Calculations on C18H16 (space group No. 14) with r2SCAN+rVV10 yield a calculated least direct gap of 1.82 eV.

Calculations on C19H11Cl2MnN3 (space group No. 2) with r2SCAN+rVV10 yield a formation energy of -0.12 eV/atom.

Calculations on CoPaI6 (space group No. 162) with r2SCAN+U+rVV10 yield a mean electron effective mass of 14.00 m_e.

Calculations on AuGaS2 (space group I-42d) with r²SCAN yield a distance to the next valence band of 0.23 eV.

With r2SCAN+rVV10, we obtain for TcSO6F (space group No. 14) a hole density of states mass of 13 m_e, an effective density of valence states at 300 K of 1.1e+21 per cm³ and a distance to the next valence band of 0.00 eV.

With r²SCAN, we obtain for Na2Cd2O3 (space group No. 14) a mean electron effective mass of 0.25 m_e.

With r²SCAN, we obtain for Sc4Pd2AgAu (space group No. 166) a width of hyperbolic range of 0.00 eV and a mean interband ε2 from 800 to 2500 nm of 12.

With r²SCAN, we obtain for Pt5Cu (space group No. 12) a resistivity times mean free path along worst axis of 10.4 ×10⁻¹⁶ Ω m².